Cs4US4 (space group I-42m); r²SCAN+rVV10 shifted to the HSE06 gap; onset of direct absorption at 1 per μm: 2.98 eV; calculated onset above band gap: 0.03 eV; onset of direct absorption at 10 per μm: 4.49 eV; direct absorption at 589 nm: 0.00 per μm; efficiency of an ideal solar cell 0.5 μm thick by direct absorption: 1.6 %
K3Tm3NpS8 (space group R-3m); r²SCAN+rVV10 shifted to the HSE06 gap (remark: 4f levels left out); onset of direct absorption at 1 per μm: 3.19 eV; calculated onset above band gap: 0.21 eV; onset of direct absorption at 10 per μm: 4.06 eV; direct absorption at 589 nm: 0.00 per μm; efficiency of an ideal solar cell 0.5 μm thick by direct absorption: 1.3 %
TlCdMoF7 (space group Cmcm); r²SCAN+U shifted to the HSE06 gap; onset of direct absorption at 1 per μm: 5.31 eV; calculated onset above band gap: 1.57 eV; onset of direct absorption at 10 per μm: 6.10 eV; direct absorption at 589 nm: 0.00 per μm; efficiency of an ideal solar cell 0.5 μm thick by direct absorption: 0.0 %
(Br3)(AsF6) (space group P-1); r²SCAN+rVV10 shifted to the HSE06 gap; onset of direct absorption at 1 per μm: 3.17 eV; calculated onset above band gap: 0.11 eV; onset of direct absorption at 10 per μm: 3.82 eV; direct absorption at 589 nm: 0.00 per μm; efficiency of an ideal solar cell 0.5 μm thick by direct absorption: 2.5 %
Na2Cm2Ti3O10 (space group I4/mmm); r²SCAN shifted to the HSE06 gap; onset of direct absorption at 1 per μm: 4.07 eV; calculated onset above band gap: 0.55 eV; onset of direct absorption at 10 per μm: 4.79 eV; direct absorption at 589 nm: 0.00 per μm; efficiency of an ideal solar cell 0.5 μm thick by direct absorption: 0.2 %
C12H34N2Nd2O26P4 (space group P-1); r²SCAN+rVV10 shifted to the HSE06 gap (remark: 4f levels left out); onset of direct absorption at 1 per μm: 6.14 eV; calculated onset above band gap: 0.54 eV; onset of direct absorption at 10 per μm: 6.55 eV; direct absorption at 589 nm: 0.00 per μm; efficiency of an ideal solar cell 0.5 μm thick by direct absorption: 0.0 %
BaMn2Si2O7 (space group C2/c); r²SCAN+U shifted to the HSE06 gap; onset of direct absorption at 1 per μm: 5.18 eV; calculated onset above band gap: 1.06 eV; onset of direct absorption at 10 per μm: 6.51 eV; direct absorption at 589 nm: 0.00 per μm; efficiency of an ideal solar cell 0.5 μm thick by direct absorption: 0.0 %
Cs2RbBr3 (space group P-3m1); r²SCAN+rVV10 shifted to the HSE06 gap; onset of direct absorption at 1 per μm: 5.56 eV; calculated onset above band gap: 0.02 eV; onset of direct absorption at 10 per μm: 6.21 eV; direct absorption at 589 nm: 0.00 per μm; efficiency of an ideal solar cell 0.5 μm thick by direct absorption: 0.0 %
K2MnBr2Cl2 (space group Immm); r²SCAN+U+rVV10 shifted to the HSE06 gap; onset of direct absorption at 1 per μm: 5.11 eV; calculated onset above band gap: 0.45 eV; onset of direct absorption at 10 per μm: 5.23 eV; direct absorption at 589 nm: 0.00 per μm; efficiency of an ideal solar cell 0.5 μm thick by direct absorption: 0.0 %
DyCo(CN)6 (space group P6_3/mmc); r²SCAN shifted to the HSE06 gap (remark: 4f levels left out); onset of direct absorption at 1 per μm: 6.39 eV; calculated onset above band gap: 0.29 eV; onset of direct absorption at 10 per μm: 6.56 eV; direct absorption at 589 nm: 0.00 per μm; efficiency of an ideal solar cell 0.5 μm thick by direct absorption: 0.0 %
C11H16BNO4 (space group P2_1); r²SCAN+rVV10 shifted to the HSE06 gap; onset of direct absorption at 1 per μm: 5.36 eV; calculated onset above band gap: 0.20 eV; onset of direct absorption at 10 per μm: 5.40 eV; direct absorption at 589 nm: 0.00 per μm; efficiency of an ideal solar cell 0.5 μm thick by direct absorption: 0.0 %
LaY3Sc4O12 (space group Pm); r²SCAN shifted to the HSE06 gap; onset of direct absorption at 1 per μm: 6.25 eV; calculated onset above band gap: 0.11 eV; onset of direct absorption at 10 per μm: 6.54 eV; direct absorption at 589 nm: 0.00 per μm; efficiency of an ideal solar cell 0.5 μm thick by direct absorption: 0.0 %
CsZnPO4 (space group P2_1/c); r²SCAN shifted to the HSE06 gap; onset of direct absorption at 1 per μm: 6.76 eV; calculated onset above band gap: 0.78 eV; onset of direct absorption at 10 per μm: 7.57 eV; direct absorption at 589 nm: 0.00 per μm; efficiency of an ideal solar cell 0.5 μm thick by direct absorption: 0.0 %
KGd(CO3)F2 (space group Fddd); r²SCAN shifted to the HSE06 gap; onset of direct absorption at 1 per μm: 6.96 eV; calculated onset above band gap: 0.13 eV; onset of direct absorption at 10 per μm: 8.22 eV; direct absorption at 589 nm: 0.00 per μm; efficiency of an ideal solar cell 0.5 μm thick by direct absorption: 0.0 %
RbAgCdCl4 (space group P2_1/m); r²SCAN+rVV10 shifted to the HSE06 gap; onset of direct absorption at 1 per μm: 4.40 eV; calculated onset above band gap: 0.62 eV; onset of direct absorption at 10 per μm: 5.69 eV; direct absorption at 589 nm: 0.00 per μm; efficiency of an ideal solar cell 0.5 μm thick by direct absorption: 0.0 %
Na2PdO2 (space group Cmc2_1); r²SCAN shifted to the HSE06 gap; onset of direct absorption at 1 per μm: 3.89 eV; calculated onset above band gap: 0.51 eV; onset of direct absorption at 10 per μm: 3.96 eV; direct absorption at 589 nm: 0.00 per μm; efficiency of an ideal solar cell 0.5 μm thick by direct absorption: 0.1 %
K2MnSe2 (space group Ibam); r²SCAN+rVV10 shifted to the HSE06 gap; onset of direct absorption at 1 per μm: 3.46 eV; calculated onset above band gap: 0.18 eV; onset of direct absorption at 10 per μm: 3.78 eV; direct absorption at 589 nm: 0.00 per μm; efficiency of an ideal solar cell 0.5 μm thick by direct absorption: 1.4 %
CdTiTeO6 (space group P-31c); r²SCAN shifted to the HSE06 gap; onset of direct absorption at 1 per μm: 4.49 eV; calculated onset above band gap: 0.53 eV; onset of direct absorption at 10 per μm: 4.97 eV; direct absorption at 589 nm: 0.00 per μm; efficiency of an ideal solar cell 0.5 μm thick by direct absorption: 0.0 %
KIn2AcBr6 (space group R3); r²SCAN+rVV10 shifted to the HSE06 gap; onset of direct absorption at 1 per μm: 4.17 eV; calculated onset above band gap: 0.20 eV; onset of direct absorption at 10 per μm: 4.21 eV; direct absorption at 589 nm: 0.00 per μm; efficiency of an ideal solar cell 0.5 μm thick by direct absorption: 0.0 %
ErInSnCl6 (space group P312); r²SCAN+rVV10 shifted to the HSE06 gap (remark: 4f levels left out); onset of direct absorption at 1 per μm: 4.10 eV; calculated onset above band gap: 0.04 eV; onset of direct absorption at 10 per μm: 4.52 eV; direct absorption at 589 nm: 0.00 per μm; efficiency of an ideal solar cell 0.5 μm thick by direct absorption: 0.0 %
C14H12O10Pb2S2 (space group P2_1/c); r²SCAN+rVV10 shifted to the HSE06 gap; onset of direct absorption at 1 per μm: 3.92 eV; calculated onset above band gap: 0.08 eV; onset of direct absorption at 10 per μm: 3.97 eV; direct absorption at 589 nm: 0.00 per μm; efficiency of an ideal solar cell 0.5 μm thick by direct absorption: 0.1 %
Sr2MnGaO5 (space group Fmmm); r²SCAN+U shifted to the HSE06 gap; onset of direct absorption at 1 per μm: 3.29 eV; calculated onset above band gap: 0.34 eV; onset of direct absorption at 10 per μm: 3.87 eV; direct absorption at 589 nm: 0.00 per μm; efficiency of an ideal solar cell 0.5 μm thick by direct absorption: 2.2 %
InGaF4 (space group Cmcm); r²SCAN shifted to the HSE06 gap; onset of direct absorption at 1 per μm: 4.13 eV; calculated onset above band gap: 0.47 eV; onset of direct absorption at 10 per μm: 4.13 eV; direct absorption at 589 nm: 0.00 per μm; efficiency of an ideal solar cell 0.5 μm thick by direct absorption: 0.0 %
RbLiZnS2 (space group I-4m2); r²SCAN shifted to the HSE06 gap; onset of direct absorption at 1 per μm: 3.73 eV; calculated onset above band gap: 0.03 eV; onset of direct absorption at 10 per μm: 4.45 eV; direct absorption at 589 nm: 0.00 per μm; efficiency of an ideal solar cell 0.5 μm thick by direct absorption: 0.5 %
TbTmSi2O7 (space group C2); r²SCAN shifted to the HSE06 gap (remark: 4f levels left out); onset of direct absorption at 1 per μm: 7.25 eV; calculated onset above band gap: 0.70 eV; onset of direct absorption at 10 per μm: 7.80 eV; direct absorption at 589 nm: 0.00 per μm; efficiency of an ideal solar cell 0.5 μm thick by direct absorption: 0.0 %
C9H14O3 (space group P-1); r²SCAN+rVV10 shifted to the HSE06 gap; onset of direct absorption at 1 per μm: 4.74 eV; calculated onset above band gap: 0.23 eV; onset of direct absorption at 10 per μm: 5.27 eV; direct absorption at 589 nm: 0.00 per μm; efficiency of an ideal solar cell 0.5 μm thick by direct absorption: 0.0 %
Na3PO3Se (space group R3c); r²SCAN shifted to the HSE06 gap; onset of direct absorption at 1 per μm: 5.26 eV; calculated onset above band gap: 0.33 eV; onset of direct absorption at 10 per μm: 6.07 eV; direct absorption at 589 nm: 0.00 per μm; efficiency of an ideal solar cell 0.5 μm thick by direct absorption: 0.0 %
Ba3GdIrO6 (space group R-3c); r²SCAN shifted to the HSE06 gap; onset of direct absorption at 1 per μm: 3.31 eV; calculated onset above band gap: 0.00 eV; onset of direct absorption at 10 per μm: 3.46 eV; direct absorption at 589 nm: 0.00 per μm; efficiency of an ideal solar cell 0.5 μm thick by direct absorption: 2.1 %
BaCd2F6 (space group P-31m); r²SCAN shifted to the HSE06 gap; onset of direct absorption at 1 per μm: 6.97 eV; calculated onset above band gap: 0.73 eV; onset of direct absorption at 10 per μm: 7.55 eV; direct absorption at 589 nm: 0.00 per μm; efficiency of an ideal solar cell 0.5 μm thick by direct absorption: 0.0 %
Sr2Mn2SnO8 (space group C2/m); r²SCAN+U shifted to the HSE06 gap; onset of direct absorption at 1 per μm: 3.70 eV; calculated onset above band gap: 0.36 eV; onset of direct absorption at 10 per μm: 4.11 eV; direct absorption at 589 nm: 0.00 per μm; efficiency of an ideal solar cell 0.5 μm thick by direct absorption: 0.9 %
TlTiHF6 (space group P1); r²SCAN shifted to the HSE06 gap; onset of direct absorption at 1 per μm: 5.07 eV; calculated onset above band gap: 0.11 eV; onset of direct absorption at 10 per μm: 5.27 eV; direct absorption at 589 nm: 0.00 per μm; efficiency of an ideal solar cell 0.5 μm thick by direct absorption: 0.0 %
KY(CO3)2 (space group C2/c); r²SCAN shifted to the HSE06 gap; onset of direct absorption at 1 per μm: 6.98 eV; calculated onset above band gap: 0.79 eV; onset of direct absorption at 10 per μm: 7.65 eV; direct absorption at 589 nm: 0.00 per μm; efficiency of an ideal solar cell 0.5 μm thick by direct absorption: 0.0 %